Relaxed structures from a DFT study of Zn on Ga's site at the Ga core of the perfect 60° dislocation in GaAs (F-43m)

They can include metastable forms and reference structures, such as a clean host or a free molecule. Learned potentials proposed many of the starting structures, and made any amorphous part.

The defect in the dipole's cell (As288Ga287Zn), relaxed in r2SCAN:
576
Lattice="18.9511 -19.7375 -0.8986 22.6495 19.7375 0.508 0 0 16.0337" pbc="T T T"
As 24.828 -0.438 -0.23
As 23.015 -3.705 0.007
Ga 18.337 -2.88 -0.006
Ga 25.333 -2.885 0.047
Ga 23.184 -6.169 0.142
As 16.097 -3.752 0.083
As 20.641 -16.861 0.21
Ga 23.022 -16.024 0.206
As 23.19 -13.557 0.236
As 25.611 -10.27 0.231
Ga 20.929 -9.452 0.222
As 20.875 -6.991 0.161
As 27.967 -6.905 0.214
Ga 16.269 -6.193 0.222
As 30.345 -3.43 0.215
Ga 16.114 -16.042 0.268
As 16.274 -13.586 0.328
Ga 25.555 -12.759 0.251
Ga 18.577 -12.743 0.266
As 18.624 -10.286 0.267
Ga 27.957 -9.42 0.272
Ga 30.314 -5.957 0.266
Ga 14.07 -9.481 0.386
As 14.012 -7.058 0.389
Ga 11.644 -3.015 0.414
As 11.135 -0.641 0.386
As 11.786 -10.289 0.513
Ga 32.838 -2.767 0.477
Ga 9.475 -6.369 0.621
As 7.162 -7.05 0.726
As 9.47 -3.987 0.747
As 40.42 -0.438 0.665
As 33.483 -0.335 0.739
Ga 35.887 0.433 0.696
As 36.453 2.859 0.839
Ga 5.169 -2.855 0.877
Ga 1.191 0.44 1.048
Ga 32.142 3.967 1.009
Ga 34.445 7.042 0.962
As 5.707 -0.439 1.073
Ga 8.133 0.334 1.068
As 8.82 2.746 1.138
As 29.909 3.11 1.14
As 32.133 6.356 1.063
Ga 27.562 7.073 1.243
Ga 29.815 10.279 1.165
Ga 11.357 3.456 1.266
As 11.315 6.005 1.251
Ga 13.652 6.927 1.328
As 13.657 9.445 1.277
As 27.522 9.494 1.259
Ga 16.001 10.272 1.349
Ga 25.331 13.588 1.341
Ga 25.447 3.743 1.415
As 18.405 6.15 1.409
As 25.311 6.189 1.355
Ga 20.712 6.979 1.404
As 20.669 9.442 1.377
Ga 22.973 10.28 1.351
As 23.028 12.738 1.381
As 16.063 12.759 1.355
Ga 18.421 13.555 1.396
As 25.504 16.041 1.421
As 14.444 -0.541 1.546
As 16.253 2.833 1.463
As 23.211 2.855 1.506
Ga 18.557 3.683 1.493
As 18.619 16.02 1.459
Ga 20.99 16.861 1.466
As 21.364 -0.442 1.75
Ga 16.676 0.386 1.668
Ga 23.628 0.412 1.73
As 28.25 -0.382 1.757
As 19.517 -3.716 2.021
Ga 21.799 -2.885 1.983
As 26.625 -3.636 2.063
Ga 14.931 -2.926 2.069
Zn 28.974 -2.788 2.141
Ga 30.224 0.889 2.061
Ga 19.529 -16.025 2.221
Ga 22.038 -12.734 2.24
As 22.092 -10.27 2.228
Ga 24.423 -9.45 2.224
As 17.421 -7.014 2.227
As 24.389 -6.98 2.16
Ga 19.701 -6.171 2.157
Ga 26.706 -6.098 2.183
As 17.194 -16.888 2.259
As 19.707 -13.567 2.263
Ga 15.178 -12.734 2.346
As 29.12 -10.311 2.293
Ga 17.484 -9.461 2.276
As 31.475 -6.881 2.309
As 15.199 -10.298 2.376
Ga 12.871 -6.264 2.411
As 12.747 -3.851 2.398
Ga 10.64 -9.523 2.54
Ga 33.849 -6.117 2.453
As 34.002 -3.634 2.503
As 10.614 -7.124 2.599
Ga 36.432 -2.87 2.566
As 36.959 -0.437 2.686
Ga 39.338 0.415 2.676
Ga 6.074 -6.207 2.754
Ga 8.461 -3.092 2.792
Ga 32.532 0.715 2.783
As 6.159 -3.776 2.857
Ga 35.454 3.781 2.861
As 35.538 6.205 2.945
As 2.267 -0.414 3.046
As 33.166 3.07 2.98
As 9.048 -0.725 3.094
Ga 4.646 0.438 3.075
As 5.202 2.865 3.107
Ga 7.651 3.625 3.136
Ga 30.996 7.112 3.09
As 30.965 9.515 3.147
Ga 28.76 3.896 3.161
As 7.76 6.116 3.161
As 28.718 6.306 3.229
Ga 10.14 6.899 3.233
As 12.667 2.707 3.309
As 24.112 9.456 3.349
Ga 12.489 10.332 3.258
Ga 26.393 10.304 3.279
As 26.426 12.741 3.329
Ga 13.144 0.238 3.428
As 26.592 2.916 3.427
Ga 14.989 3.637 3.424
As 14.878 6.122 3.355
As 21.882 6.157 3.414
Ga 17.206 6.965 3.399
Ga 24.161 7.006 3.363
As 17.179 9.442 3.362
Ga 19.507 10.262 3.38
As 19.571 12.729 3.398
Ga 21.899 13.563 3.394
Ga 24.43 16.889 3.44
As 19.766 2.855 3.523
Ga 22.044 3.699 3.494
As 22.096 16.023 3.46
As 17.898 -0.445 3.72
Ga 20.162 0.407 3.713
Ga 27.049 0.494 3.691
As 24.824 -0.438 3.776
As 23.01 -3.707 4.023
Ga 18.337 -2.88 4.003
Ga 25.326 -2.887 3.993
Ga 23.184 -6.17 4.145
As 16.097 -3.753 4.092
As 20.641 -16.861 4.218
Ga 23.022 -16.023 4.214
As 23.19 -13.557 4.244
As 25.611 -10.27 4.237
Ga 20.929 -9.453 4.23
As 20.874 -6.992 4.17
As 27.968 -6.905 4.206
Ga 16.269 -6.194 4.23
As 30.365 -3.441 4.191
Ga 16.114 -16.042 4.275
As 16.273 -13.586 4.336
Ga 25.555 -12.759 4.259
Ga 18.577 -12.743 4.274
As 18.623 -10.287 4.276
Ga 27.958 -9.42 4.276
Ga 30.319 -5.966 4.294
Ga 14.069 -9.482 4.394
As 14.012 -7.059 4.398
Ga 11.644 -3.015 4.423
As 11.135 -0.641 4.395
As 11.785 -10.292 4.521
Ga 32.841 -2.772 4.516
Ga 9.475 -6.369 4.63
As 7.162 -7.05 4.735
As 40.42 -0.437 4.672
As 33.487 -0.335 4.739
Ga 35.889 0.432 4.7
As 9.47 -3.987 4.755
As 36.453 2.859 4.846
Ga 5.169 -2.855 4.885
Ga 32.137 3.962 5.013
Ga 34.443 7.039 4.97
As 5.707 -0.439 5.081
Ga 8.133 0.334 5.076
Ga 1.19 0.44 5.055
As 8.82 2.746 5.146
As 32.13 6.352 5.071
As 29.9 3.105 5.152
Ga 27.563 7.071 5.25
Ga 29.814 10.279 5.173
Ga 11.356 3.456 5.274
As 11.315 6.005 5.258
Ga 13.652 6.927 5.335
As 13.657 9.445 5.283
As 27.523 9.493 5.267
Ga 25.331 13.588 5.349
Ga 25.447 3.743 5.423
As 18.405 6.15 5.417
As 25.312 6.189 5.365
Ga 20.711 6.979 5.413
As 20.669 9.442 5.385
Ga 16.001 10.272 5.357
Ga 22.972 10.28 5.36
As 23.028 12.738 5.389
As 16.064 12.759 5.362
Ga 18.421 13.556 5.405
As 25.503 16.041 5.429
As 16.252 2.833 5.472
As 23.211 2.856 5.515
Ga 18.557 3.684 5.501
As 18.618 16.021 5.464
Ga 20.989 16.861 5.473
As 14.444 -0.541 5.554
Ga 16.676 0.386 5.677
Ga 23.627 0.414 5.734
As 21.365 -0.441 5.759
As 28.269 -0.375 5.763
As 19.516 -3.716 6.032
Ga 21.796 -2.884 5.993
As 26.617 -3.654 6.06
Ga 14.931 -2.926 6.078
Ga 28.984 -2.792 6.112
Ga 30.26 0.888 6.061
Ga 19.531 -16.024 6.23
Ga 22.04 -12.732 6.248
As 22.095 -10.267 6.236
Ga 24.427 -9.448 6.23
As 17.421 -7.013 6.236
As 24.395 -6.974 6.166
Ga 19.701 -6.171 6.166
Ga 26.727 -6.131 6.186
As 17.195 -16.887 6.267
As 19.709 -13.565 6.271
As 29.12 -10.314 6.299
Ga 17.484 -9.461 6.284
As 31.483 -6.898 6.321
Ga 15.179 -12.733 6.354
As 15.199 -10.297 6.384
Ga 12.871 -6.265 6.419
As 12.747 -3.852 6.407
Ga 10.639 -9.523 6.548
Ga 33.857 -6.126 6.466
As 34.024 -3.642 6.516
As 10.614 -7.124 6.607
Ga 36.448 -2.87 6.579
As 36.962 -0.435 6.693
Ga 39.341 0.416 6.684
Ga 6.074 -6.208 6.762
Ga 8.46 -3.092 6.801
Ga 32.562 0.719 6.785
As 6.159 -3.776 6.865
Ga 35.456 3.783 6.868
As 33.167 3.077 6.988
As 35.538 6.207 6.953
As 9.047 -0.725 7.103
As 2.267 -0.414 7.054
Ga 4.645 0.438 7.083
As 5.202 2.865 7.115
Ga 7.651 3.624 7.145
Ga 30.996 7.111 7.098
Ga 28.762 3.897 7.173
As 7.76 6.115 7.169
As 28.717 6.306 7.238
Ga 10.139 6.896 7.241
As 30.964 9.513 7.156
As 12.667 2.707 7.317
Ga 12.492 10.318 7.271
Ga 26.394 10.304 7.287
As 26.426 12.741 7.336
Ga 13.144 0.238 7.436
As 26.598 2.905 7.431
Ga 14.988 3.637 7.432
As 14.878 6.121 7.363
As 21.882 6.156 7.422
Ga 17.206 6.964 7.407
Ga 24.161 7.005 7.373
As 17.18 9.441 7.37
As 24.112 9.455 7.357
Ga 19.508 10.262 7.389
As 19.572 12.728 7.406
Ga 21.899 13.564 7.402
Ga 24.43 16.889 7.447
As 19.766 2.855 7.531
Ga 22.043 3.698 7.503
As 22.096 16.023 7.467
As 17.899 -0.446 7.728
Ga 20.163 0.407 7.722
Ga 27.053 0.483 7.72
As 24.826 -0.438 7.785
As 23.022 -3.707 8.026
Ga 18.337 -2.88 8.013
Ga 25.337 -2.876 8.022
As 16.097 -3.753 8.102
As 20.641 -16.861 8.227
Ga 23.022 -16.024 8.223
As 25.609 -10.272 8.246
Ga 20.931 -9.452 8.238
As 20.878 -6.99 8.178
As 27.963 -6.919 8.221
Ga 16.269 -6.194 8.239
Ga 23.188 -6.171 8.154
As 30.342 -3.441 8.214
Ga 16.116 -16.04 8.284
As 16.275 -13.584 8.345
As 23.189 -13.557 8.252
Ga 25.555 -12.762 8.267
Ga 18.579 -12.742 8.282
As 18.625 -10.285 8.284
Ga 27.958 -9.435 8.286
Ga 30.309 -5.995 8.291
Ga 14.069 -9.482 8.403
As 14.012 -7.059 8.407
Ga 11.643 -3.015 8.431
As 11.135 -0.642 8.402
As 11.785 -10.291 8.53
Ga 32.875 -2.751 8.51
Ga 9.474 -6.369 8.638
As 7.162 -7.051 8.743
As 40.422 -0.437 8.68
Ga 35.903 0.437 8.709
As 9.47 -3.987 8.763
As 33.495 -0.324 8.75
Ga 5.17 -2.855 8.893
As 36.456 2.863 8.854
Ga 32.137 3.963 9.024
Ga 34.443 7.04 8.978
As 5.707 -0.439 9.09
Ga 8.132 0.334 9.084
Ga 1.192 0.441 9.064
As 32.13 6.353 9.08
As 8.82 2.745 9.155
As 29.901 3.107 9.164
Ga 29.814 10.278 9.182
Ga 11.356 3.454 9.282
As 11.314 6.004 9.267
Ga 13.653 6.922 9.345
Ga 27.562 7.071 9.259
As 13.66 9.439 9.295
As 27.522 9.492 9.276
Ga 25.452 3.733 9.431
As 18.405 6.149 9.425
As 25.314 6.181 9.372
Ga 20.712 6.978 9.421
As 20.67 9.441 9.393
Ga 16.004 10.268 9.367
Ga 22.973 10.28 9.368
As 23.028 12.738 9.397
As 16.068 12.754 9.373
Ga 18.425 13.554 9.414
Ga 25.331 13.589 9.357
As 25.504 16.041 9.437
As 16.252 2.833 9.48
As 23.213 2.854 9.523
Ga 18.556 3.683 9.51
As 18.625 16.019 9.475
Ga 20.995 16.861 9.483
As 14.443 -0.541 9.562
Ga 16.675 0.386 9.685
As 21.367 -0.442 9.767
As 28.271 -0.366 9.789
Ga 23.63 0.412 9.75
As 19.523 -3.715 10.039
Ga 21.805 -2.884 10.002
As 26.61 -3.657 10.082
Ga 14.93 -2.926 10.086
Ga 28.962 -2.778 10.144
Ga 30.265 0.894 10.076
Ga 19.532 -16.024 10.238
As 22.095 -10.267 10.245
Ga 24.428 -9.45 10.241
As 17.423 -7.012 10.244
As 24.394 -6.975 10.177
Ga 19.703 -6.171 10.174
Ga 26.725 -6.136 10.203
As 17.196 -16.886 10.276
As 19.709 -13.565 10.28
Ga 22.04 -12.732 10.257
As 29.12 -10.317 10.311
Ga 17.485 -9.46 10.293
As 31.48 -6.891 10.328
Ga 15.18 -12.732 10.362
As 15.2 -10.296 10.392
Ga 12.871 -6.265 10.428
As 12.746 -3.852 10.415
Ga 33.857 -6.126 10.471
As 34.018 -3.641 10.522
Ga 10.639 -9.523 10.557
As 10.613 -7.124 10.616
Ga 36.45 -2.868 10.585
As 36.964 -0.434 10.704
Ga 39.344 0.417 10.694
Ga 6.074 -6.208 10.771
Ga 8.46 -3.092 10.809
Ga 32.567 0.723 10.8
As 6.158 -3.776 10.873
Ga 35.459 3.785 10.878
As 33.169 3.08 10.998
As 35.539 6.208 10.962
As 9.047 -0.726 11.111
As 2.267 -0.414 11.063
Ga 4.646 0.438 11.092
As 5.201 2.865 11.124
Ga 30.996 7.112 11.107
Ga 7.651 3.624 11.153
Ga 28.761 3.898 11.187
As 7.759 6.114 11.178
As 28.717 6.307 11.247
As 30.964 9.514 11.164
As 12.666 2.706 11.326
Ga 10.14 6.894 11.251
Ga 12.491 10.318 11.277
Ga 26.393 10.304 11.295
As 26.426 12.741 11.345
Ga 13.144 0.238 11.445
As 26.599 2.904 11.444
Ga 14.989 3.635 11.441
As 14.879 6.119 11.372
As 21.883 6.155 11.43
Ga 17.207 6.962 11.416
Ga 24.162 7.004 11.378
As 17.182 9.439 11.379
As 24.112 9.454 11.364
Ga 19.509 10.26 11.397
As 19.575 12.726 11.415
Ga 21.901 13.563 11.411
As 19.766 2.854 11.539
Ga 22.044 3.697 11.512
As 22.101 16.022 11.476
Ga 24.433 16.889 11.456
As 17.898 -0.446 11.735
Ga 20.163 0.406 11.731
As 24.827 -0.437 11.8
Ga 27.054 0.484 11.755
As 23.023 -3.707 12.038
Ga 18.337 -2.88 12.019
As 16.097 -3.752 12.108
Ga 25.339 -2.875 12.053
As 20.641 -16.861 12.235
Ga 23.022 -16.024 12.231
Ga 20.931 -9.451 12.247
As 20.878 -6.99 12.187
As 27.962 -6.918 12.235
Ga 16.269 -6.194 12.247
Ga 23.188 -6.17 12.168
As 30.339 -3.437 12.217
Ga 16.117 -16.04 12.292
As 23.189 -13.557 12.261
Ga 25.555 -12.761 12.277
Ga 18.579 -12.742 12.291
As 18.625 -10.285 12.292
As 25.609 -10.272 12.256
Ga 27.958 -9.434 12.297
Ga 30.308 -5.993 12.302
As 16.275 -13.584 12.353
Ga 14.07 -9.482 12.411
As 14.012 -7.059 12.415
Ga 11.643 -3.015 12.439
As 11.135 -0.642 12.411
As 11.785 -10.291 12.538
Ga 32.875 -2.751 12.521
Ga 9.475 -6.369 12.646
As 40.421 -0.437 12.69
Ga 35.902 0.437 12.72
As 7.162 -7.05 12.751
As 9.469 -3.987 12.772
As 33.495 -0.323 12.763
Ga 5.17 -2.855 12.903
As 36.457 2.863 12.863
Ga 32.138 3.964 13.034
Ga 34.444 7.04 12.987
As 5.707 -0.439 13.098
Ga 8.133 0.333 13.093
Ga 1.191 0.441 13.073
As 32.131 6.354 13.089
As 8.82 2.745 13.163
As 29.902 3.108 13.174
Ga 29.814 10.279 13.19
Ga 11.356 3.454 13.291
As 11.315 6.003 13.277
Ga 27.562 7.073 13.268
As 13.66 9.44 13.301
As 27.522 9.495 13.284
Ga 25.447 3.74 13.44
As 18.406 6.148 13.434
As 25.312 6.186 13.379
Ga 13.653 6.922 13.352
Ga 20.712 6.978 13.429
As 20.67 9.441 13.402
Ga 16.003 10.268 13.374
Ga 22.973 10.279 13.376
As 23.029 12.737 13.406
As 16.068 12.755 13.379
Ga 18.425 13.554 13.421
Ga 25.331 13.588 13.366
As 25.504 16.041 13.446
As 16.253 2.833 13.489
As 23.211 2.854 13.531
Ga 18.557 3.683 13.519
As 18.626 16.019 13.482
Ga 20.995 16.861 13.489
As 14.444 -0.541 13.571
Ga 16.676 0.385 13.693
As 21.365 -0.442 13.775
As 28.265 -0.368 13.816
Ga 23.628 0.411 13.766
As 19.518 -3.716 14.045
Ga 21.798 -2.884 14.011
As 26.619 -3.649 14.103
Ga 14.931 -2.926 14.094
Ga 30.258 0.893 14.089
Ga 19.531 -16.024 14.247
As 24.395 -6.972 14.188
Ga 19.702 -6.171 14.182
Ga 26.727 -6.127 14.22
Ga 28.988 -2.784 14.18
As 17.195 -16.886 14.285
As 19.709 -13.565 14.289
Ga 22.04 -12.732 14.266
As 22.096 -10.267 14.254
As 29.119 -10.314 14.322
Ga 17.485 -9.46 14.301
Ga 24.428 -9.447 14.251
As 17.421 -7.013 14.252
As 31.48 -6.894 14.336
Ga 15.18 -12.732 14.371
As 15.2 -10.296 14.401
Ga 12.871 -6.264 14.436
As 12.747 -3.851 14.423
Ga 33.855 -6.124 14.476
As 34.025 -3.641 14.528
Ga 10.64 -9.522 14.565
As 10.614 -7.123 14.624
Ga 36.449 -2.869 14.59
As 36.961 -0.435 14.715
Ga 39.34 0.416 14.703
Ga 6.074 -6.207 14.78
Ga 8.46 -3.092 14.818
Ga 32.559 0.722 14.814
As 6.159 -3.776 14.882
Ga 35.459 3.784 14.887
As 33.17 3.079 15.006
As 35.539 6.208 14.971
As 9.048 -0.726 15.12
As 2.267 -0.415 15.072
Ga 4.646 0.438 15.101
As 5.202 2.865 15.132
Ga 30.996 7.113 15.116
Ga 7.651 3.624 15.162
Ga 28.76 3.902 15.196
As 7.76 6.115 15.187
As 30.965 9.515 15.173
As 12.667 2.707 15.334
As 28.717 6.311 15.254
Ga 10.139 6.896 15.26
Ga 12.491 10.321 15.283
Ga 26.393 10.304 15.304
As 26.593 2.916 15.448
Ga 14.989 3.636 15.45
As 14.879 6.121 15.381
As 21.882 6.156 15.439
Ga 17.207 6.964 15.424
Ga 24.161 7.005 15.387
As 17.18 9.441 15.388
As 24.112 9.455 15.373
Ga 19.508 10.261 15.406
As 19.573 12.728 15.424
As 26.426 12.741 15.354
Ga 21.9 13.563 15.419
Ga 13.144 0.238 15.453
As 19.767 2.854 15.548
Ga 22.044 3.698 15.52
As 22.097 16.023 15.486
Ga 24.43 16.889 15.465
As 17.898 -0.445 15.744
Ga 20.163 0.406 15.739
Ga 27.052 0.505 15.787
